Simulation summary

According to HSEsol, AgBiCl2S (space group Cmcm) has a net spin moment of 0.00 μ_B/atom.
According to r2SCAN+U+rVV10, chromium arsenate (space group Cmmm) has a net spin moment of 0.00 μ_B/atom.